Simulation summary

Ba4MgSi2N6 [Fddd], (001) surface, ending in Ba over Ba and 2 N, from the bulk band edges
functional: r2SCAN meta-GGA
remark: The ionisation energy lies outside the usual range, so it may be wrong
electron affinity: -0.60 eV

Zr3O3N2 [Cm], (010) slab, outermost layer Zr3O3N2, subsurface Zr3O3N2, from the bulk band edges
functional: r2SCAN meta-GGA
electron affinity: 2.26 eV